First-principles data

Task: estimate the r²SCAN+U result for Na3Cr(PO4)2 (space group C2/m).
Answer: elastic tensor component C46 20.1 GPa

Q: What does r²SCAN+rVV10 give for CuPd2F11 (space group Ibam) (remark: elastically unstable)?
A: The elastic tensor component C44 is -2.6 GPa, the elastic tensor component C55 is 11.6 GPa and the elastic tensor component C66 is 11.0 GPa.

Task: estimate the r²SCAN+rVV10 result for C9H13ClN2O2 (space group P-1).
Answer: elastic tensor component C11 18.8 GPa, elastic tensor component C12 5.7 GPa, elastic tensor component C13 6.8 GPa, elastic tensor component C22 20.9 GPa, elastic tensor component C23 10.1 GPa and elastic tensor component C33 28.3 GPa

Task: estimate the r²SCAN+rVV10 result for Ba3Cu2Zn2As4 (space group P-3m1).
Answer: elastic tensor component C11 118 GPa, elastic tensor component C12 31.5 GPa, elastic tensor component C13 33.5 GPa, elastic tensor component C33 107 GPa, elastic tensor component C44 31.9 GPa and elastic tensor component C14 -4.9 GPa

Task: estimate the r²SCAN+U+rVV10 result for FeCrO2F2 (space group Pmm2).
Answer: elastic tensor component C44 22.1 GPa, elastic tensor component C55 40.7 GPa and elastic tensor component C66 86.6 GPa

Task: estimate the DFT-r2SCAN result for LaCuSnS3 (space group P21/m).
Answer: elastic tensor component C46 -4.5 GPa

Q: What does DFT-r2SCAN give for Y3Ru2Zn (space group P4/mmm)?
A: The elastic tensor component C11 is 170 GPa, the elastic tensor component C12 is 58.9 GPa, the elastic tensor component C13 is 58.7 GPa, the elastic tensor component C33 is 129 GPa, the elastic tensor component C44 is 38.4 GPa and the elastic tensor component C66 is 35.0 GPa.

Q: What does DFT-r2SCAN give for Zr6NiTe2 (space group P-62m)?
A: The elastic tensor component C11 is 211 GPa, the elastic tensor component C12 is 82.8 GPa, the elastic tensor component C13 is 77.5 GPa, the elastic tensor component C33 is 194 GPa and the elastic tensor component C44 is 72.0 GPa.

Q: What does DFT-r2SCAN give for K3VO3S (space group P21/m)?
A: The elastic tensor component C44 is 19.3 GPa, the elastic tensor component C55 is 16.5 GPa, the elastic tensor component C66 is 12.6 GPa, the elastic tensor component C15 is 4.7 GPa, the elastic tensor component C25 is -0.2 GPa and the elastic tensor component C35 is -0.3 GPa.

Q: What does DFT-r2SCAN give for La6Ni6P17 (space group I-43m)?
A: The elastic tensor component C11 is 209 GPa, the elastic tensor component C12 is 55.2 GPa and the elastic tensor component C44 is 57.1 GPa.

Task: estimate the DFT-r2SCAN result for YMg5Ir (space group Cmcm).
Answer: elastic tensor component C11 87.9 GPa, elastic tensor component C12 52.5 GPa, elastic tensor component C13 46.4 GPa, elastic tensor component C22 89.4 GPa, elastic tensor component C23 33.7 GPa and elastic tensor component C33 77.1 GPa

Q: What does r²SCAN+rVV10 give for C24H22Na2O12P4 (space group P-1)?
A: The elastic tensor component C44 is 6.8 GPa, the elastic tensor component C55 is 10.4 GPa, the elastic tensor component C66 is 11.2 GPa, the elastic tensor component C14 is -3.8 GPa, the elastic tensor component C15 is -4.8 GPa and the elastic tensor component C16 is -3.6 GPa.

Q: What does r²SCAN+rVV10 give for CuC4ONH7Cl (space group C2/m)?
A: The elastic tensor component C11 is 18.6 GPa, the elastic tensor component C12 is 10.8 GPa, the elastic tensor component C13 is 15.6 GPa, the elastic tensor component C22 is 16.9 GPa, the elastic tensor component C23 is 9.1 GPa and the elastic tensor component C33 is 29.2 GPa.

Q: What does DFT-r2SCAN give for Sr3Co3N5 (space group P-1)?
A: The elastic tensor component C45 is 0.5 GPa, the elastic tensor component C46 is -11.6 GPa and the elastic tensor component C56 is -6.9 GPa.

Task: estimate the DFT-r2SCAN result for Ir3PtGe4 (space group Pm).
Answer: elastic tensor component C11 381 GPa, elastic tensor component C12 143 GPa, elastic tensor component C13 133 GPa, elastic tensor component C22 215 GPa, elastic tensor component C23 142 GPa and elastic tensor component C33 262 GPa

Task: estimate the DFT-r2SCAN result for dolomite-type MgCd(CO3)2.
Answer: elastic tensor component C15 -5.3 GPa

Task: estimate the r²SCAN+rVV10 result for SnICl (space group Pnma).
Answer: elastic tensor component C44 19.4 GPa, elastic tensor component C55 7.2 GPa and elastic tensor component C66 11.1 GPa

Task: estimate the r²SCAN+U+rVV10 result for TiI2Cl (space group Amm2) (remark: elastically unstable).
Answer: elastic tensor component C44 6.0 GPa, elastic tensor component C55 8.9 GPa and elastic tensor component C66 -0.7 GPa

Q: What does DFT-r2SCAN give for Sr3Al3N5 (space group P-1)?
A: The elastic tensor component C11 is 209 GPa, the elastic tensor component C12 is 74.4 GPa, the elastic tensor component C13 is 55.7 GPa, the elastic tensor component C22 is 187 GPa, the elastic tensor component C23 is 90.0 GPa and the elastic tensor component C33 is 188 GPa.

Q: What does DFT-r2SCAN give for Zr2Pd3Au4 (space group C2/m)?
A: The elastic tensor component C46 is -7.5 GPa.

Task: estimate the DFT-r2SCAN result for Ni2RhB (space group Cmcm).
Answer: elastic tensor component C44 66.1 GPa, elastic tensor component C55 136 GPa and elastic tensor component C66 118 GPa

Task: estimate the r²SCAN+rVV10 result for (C4H4N2)(C6H2O2F4) (space group P-1).
Answer: elastic tensor component C44 23.7 GPa, elastic tensor component C55 5.4 GPa, elastic tensor component C66 5.3 GPa, elastic tensor component C14 -3.1 GPa, elastic tensor component C15 0.9 GPa and elastic tensor component C16 -0.6 GPa

Q: What does DFT-r2SCAN give for HfNi2Si2 (space group P4/nmm)?
A: The elastic tensor component C11 is 290 GPa, the elastic tensor component C12 is 114 GPa, the elastic tensor component C13 is 175 GPa, the elastic tensor component C33 is 226 GPa, the elastic tensor component C44 is 93.2 GPa and the elastic tensor component C66 is 99.7 GPa.

Q: What does DFT-r2SCAN give for Sr2CoCuP2 (space group P-6m2)?
A: The elastic tensor component C11 is 143 GPa, the elastic tensor component C12 is 33.0 GPa, the elastic tensor component C13 is 38.2 GPa, the elastic tensor component C33 is 111 GPa and the elastic tensor component C44 is 40.9 GPa.

Task: estimate the r²SCAN+rVV10 result for C6H6N2OS2 (space group P21).
Answer: elastic tensor component C11 26.0 GPa, elastic tensor component C12 10.9 GPa, elastic tensor component C13 8.5 GPa, elastic tensor component C22 15.3 GPa, elastic tensor component C23 10.8 GPa and elastic tensor component C33 20.4 GPa

Q: What does DFT-r2SCAN give for AgB2O4 (space group I-42d)?
A: The elastic tensor component C11 is 350 GPa, the elastic tensor component C12 is 90.4 GPa, the elastic tensor component C13 is 97.3 GPa, the elastic tensor component C33 is 273 GPa, the elastic tensor component C44 is 86.4 GPa and the elastic tensor component C66 is 69.0 GPa.

Q: What does DFT-r2SCAN give for Mg6AgZn2 (space group P-3m1)?
A: The elastic tensor component C11 is 92.8 GPa, the elastic tensor component C12 is 41.9 GPa, the elastic tensor component C13 is 19.7 GPa, the elastic tensor component C33 is 116 GPa, the elastic tensor component C44 is 15.4 GPa and the elastic tensor component C14 is -15.0 GPa.

Q: What does DFT-r2SCAN give for CoCuZnGa (space group P4mm)?
A: The elastic tensor component C11 is 175 GPa, the elastic tensor component C12 is 133 GPa, the elastic tensor component C13 is 121 GPa, the elastic tensor component C33 is 184 GPa, the elastic tensor component C44 is 93.5 GPa and the elastic tensor component C66 is 103 GPa.

Q: What does r²SCAN+U give for Na2ZnCoF6 (space group P21/c)?
A: The elastic tensor component C11 is 112 GPa, the elastic tensor component C12 is 63.6 GPa, the elastic tensor component C13 is 46.4 GPa, the elastic tensor component C22 is 143 GPa, the elastic tensor component C23 is 51.7 GPa and the elastic tensor component C33 is 130 GPa.

Q: What does DFT-r2SCAN give for Ti4TaMo (space group C2/m)?
A: The elastic tensor component C44 is 42.8 GPa, the elastic tensor component C55 is 55.7 GPa, the elastic tensor component C66 is 57.5 GPa, the elastic tensor component C15 is -3.6 GPa, the elastic tensor component C25 is -4.4 GPa and the elastic tensor component C35 is -8.3 GPa.

Task: estimate the DFT-r2SCAN result for Sc6P3Se2S (space group C2/m).
Answer: elastic tensor component C46 -7.8 GPa

Task: estimate the DFT-r2SCAN result for HfCoSi (space group Pnma).
Answer: elastic tensor component C44 135 GPa, elastic tensor component C55 118 GPa and elastic tensor component C66 126 GPa